We ran PET-OMAD-S (machine-learned potential) on Nb4Ga2BC (P-3m1) and found that its energy per atom referenced to the P-31m atomic arrangement is 15.71 meV per atom.